Simulation summary

A neutral Ca vacancy in CaAuAl (space group Pnma) (24-atom cell, from the pure elements) was studied in HSE06 (remark: doubtful: it includes the strain energy of another functional's geometry), where its defect formation energy equals 2.42 eV.
Within MVS, La₃Pt₂Ge₄ (space group C2/m) is found to have an electronic density of states near the Fermi level (within about 0.4 eV) of 0.447 states/eV per atom.
Within r2SCAN, a neutral Ti-on-Mo antisite in Ti₃MoSi₄ (space group Pm) (32-atom supercell, referenced to the pure elements) is found to have a defect formation energy of -1.16 eV.
a (010)-oriented Nb₂TiC₃ surface (space group C2/m) (d_slab = 14.0 Å) was studied in HSE06, where its electronic density of states near the Fermi level (within about 0.2 eV) equals 0.280 states/eV per atom.
NbW₆CN₆ (space group P3m1) was studied in r2SCAN, where its electronic density of states near the Fermi level (within about 0.4 eV) equals 0.419 states/eV per atom.
Nb₂GaN (space group P6₃/mmc) was studied in PBEsol, where its lowest q = 0 optical phonon frequency ν_opt (minus sign if imaginary) equals 84.81 cm-1.
Within r2SCAN+rVV10, Ag-site Li in Y₂AgSn (space group P4/mmm) (1-in-8 replacement) is found to have a ΔE_sub of 0.14 eV.
Within PBEsol, a (010)-oriented CaZr₅N₆ surface (space group C2/m) (d_slab = 14.6 Å) is found to have an electronic density of states near the Fermi level (within about 0.2 eV) of 0.318 states/eV per atom.
Within PBEsol, a film with its surfaces parallel to the (001) planes of Hf₂Sn (roughly 14 Å in thickness, outermost Hf sites occupied by Ti) is found to have a nearest-neighbor distance averaged over all atoms of 2.881 Å, an out-of-plane distance between the outermost atoms of 12.08 Å and a distance from a substituted site to the nearest host atom in the film of 2.798 Å.
CsClF₂ (space group C2/m) was studied in TPSS (remark: doubtful), where its hole conductivity effective mass (directional harmonic mean) equals 6.160 m_0.
CsKTe (space group P4/nmm) was studied in PBEsol, where its elastic modulus C44 equals 5.44 GPa, its Poisson's ratio (Voigt–Reuss–Hill average) equals 0.304, its polycrystalline longitudinal sound velocity equals 2.426 km s⁻¹, its polycrystalline transverse sound velocity equals 1.287 km s⁻¹ and its elastic Debye temperature θD equals 120.1 K.
Within r2SCAN+rVV10, the neutral Br vacancy in a sheet of LuH₂Br (periodic cell with 32 atoms) is found to have an ionization potential (IP) of 4.21 eV.
Within PBEsol, a neutral Se-on-Te antisite in ordered InTe₀.₅Se₀.₅ (space group R-3m) (periodic cell with 28 atoms) is found to have an electronic density of states near the Fermi level (within about 0.4 eV) of 0.472 states/eV per atom.
Pb₃SSe₂ (space group P-3m1) was studied in MACE-MPA-0 (machine-learned potential), where its average volume per atom equals 29.2 A^3/atom.
Within PBEsol, a neutral Sb-on-In antisite (site 4 of 5) in ordered InP₀.₈Sb₀.₂ (space group Cm) (30-atom supercell, referenced to the pure elements) is found to have a defect formation energy of 1.80 eV.
Within PET-OMat-S (machine-learned potential), EuFe₂Si₂ (space group I4/mmm) is found to have an incompressibility of 95 GPa.
Within PET-MAD-S 1.6 (machine-learned potential), Au₈CuIn₂ (space group Immm) is found to have a lowest q = 0 optical phonon frequency ν_opt (minus sign if imaginary) of 32.99 cm-1.
Within r2SCAN, CrIr₂Ru₃ (space group Amm2) is found to have an electronic density of states near the Fermi level (within about 0.4 eV) of 0.818 states/eV per atom and a CrRu₅–CrIr₅ mixing energy (Amm2 endmembers as reference) of -68.29 meV/atom.
a (010)-oriented Ag₂SnSSe₂ surface (space group Cmc2₁) (d_slab = 3.6 Å) was studied in HSE06, where its theoretical energy band gap equals 1.96 eV.
a (10-11)-oriented Co₂AuSn₄ surface (space group R-3m) (d_slab = 10.7 Å) was studied in MACE-MPA-0 (machine-learned potential), where its γ_surf equals 0.85 J/m2.
zinc telluride was studied in DD-RSH-CAM, where its theoretical largest eigenvalue gap in the neighborhood of the Fermi level equals 2.518 eV and its theoretical energy of the lowest unoccupied state relative to the highest occupied state equals 2.518 eV. Measurements on it find a band gap of 2.26 eV (cubic, 300 K).
Within PBEsol, NiCu (space group Pnma) is found to have a magnetic moment of 0.08 μB per atom.
Cd substituting for In (site 2 of 3) in Ag3CuIn4Te8 (space group P-4) (1 in 8) was studied in HSE06 (remark: doubtful: it includes the strain energy of another functional's geometry), where its ΔE_sub equals 0.68 eV.
Within HSEsol, a 2D sheet of zirconium nitride chloride is found to have a theoretical largest eigenvalue gap in the neighborhood of the Fermi level of 2.867 eV and a theoretical energy of the lowest unoccupied state relative to the highest occupied state of 2.867 eV.